Calculated properties

Compound & Symmetry & Method & Result \\
\hline
CsSr2IO6 & R3 & r2SCAN meta-GGA & computed band gap 3.16 eV \\
Ag2PbF6 & P-1 & r2SCAN+rVV10 & volume 15.2 Å³/atom \\
orthorhombic Ag3In3Ga8 & Immm, #71 & r2SCAN meta-GGA & width of hyperbolic range 0.00 eV; mean interband ε2 from 800 to 2500 nm 92 \\
rhombohedral Zr3TiSb4 & R3, #146 & r2SCAN meta-GGA & interband ε2 (3 eV) 15; interband ε2 (5 eV) 14 \\
RhPt3 & P4/mmm & r2SCAN meta-GGA & reflectance (450 nm) 72 %; reflectance (550 nm) 76 %; reflectance (633 nm) 77 %; reflectance (650 nm) 77 % \\
tetragonal La2Ni4AuGe3 & P-4m2, #115 & r2SCAN meta-GGA & mean Bader basin volume (La) 20.6 Å³; mean Bader basin volume (Ni) 14.5 Å³; mean Bader basin volume (Au) 21.1 Å³; mean Bader basin volume (Ge) 18.3 Å³ \\
Rb3Ce2PuTe6 & C2/m & r2SCAN+rVV10 & mean Bader charge (Rb) 0.78 e; mean Bader charge (Ce) 1.72 e; mean Bader charge (Pu) 1.64 e; mean Bader charge (Te) -1.24 e \\
orthorhombic Mn3Ni4Ge4 & Immm, #71 & r2SCAN meta-GGA & magnetic moment 1.05 μB/atom \\